Simulation summary

We ran MACE-MPA-0 (machine-learned potential) on the (10-10) surface of Ca3Bi2Sb (P63/mcm) (21.5 Å film) and found that its surface formation energy is 0.57 J/m^2.
We ran SevenNet-l3i5 (machine-learned potential) on rhombohedral vanadium trioxide(10-11) surface (7.9 Å slab) and found that its surface formation energy is 1.71 J/m^2.
When AuYO(1 0 0) surface (P4/nmm) (3.8 Å slab) is calculated with r2SCAN+rVV10, the surface formation energy is 1.10 J/m^2.
We ran r²SCAN on Al2C(11-20) surface (P-3m1) (4.6 Å slab) and found that its surface formation energy is 2.09 J/m^2.
We ran SCAN+rVV10 on the (110) surface of MgRh2Al (P4/mmm) (4.2 Å film) (remark: doubtful: it includes the strain energy of another functional's geometry) and found that its surface formation energy is 2.34 J/m^2.
We ran r2SCAN+D3(BJ) on the (110) surface of Ti2InGa (P4/mmm) (8.1 Å film) and found that its surface formation energy is 1.80 J/m^2.
We ran r²SCAN on Pd4Sr2P3(1 0 0) surface (I-4m2) (4.2 Å slab) and found that its surface formation energy is 1.19 J/m^2.
We ran r²SCAN on Al3Ru5Ti2(1 1 0) surface (P2/m) (5.5 Å slab) and found that its surface formation energy is 2.90 J/m^2.
We ran HSEsol on CoRu2(11-20) surface (P-6m2) (4.0 Å slab) (remark: doubtful: it includes the strain energy of another functional's geometry) and found that its surface formation energy is 2.88 J/m^2.
When MoW5(1 1 0) surface (P4/mmm) (8.9 Å slab) is calculated with r²SCAN, the surface formation energy is 3.47 J/m^2.
We ran HSE on AlNiTi2(1 0 0) surface (I4/mmm) (4.1 Å slab) (remark: doubtful: it includes the strain energy of another functional's geometry) and found that its surface formation energy is 1.83 J/m^2.
We ran HSE on Ga2Pd2PtRh(1 1 0) surface (Pmc21) (3.6 Å slab) (remark: doubtful: it includes the strain energy of another functional's geometry) and found that its surface formation energy is 1.77 J/m^2.